First-principles data

2H-WSe2 [P63/mmc], Cl on Se's site next to interstitial H, 2H polytype, at the measured lattice, charge 0, atom: W with 1 H at 1.62 Å and 5 Se at 2.49 to 2.52 Å, 1.6 Å from the defect | PBEsol ΔSCF on r2SCAN geometries (remark: such values missed their lab check, which had only other elements) | W 4f core-level shift relative to the perfect crystal -0.56 eV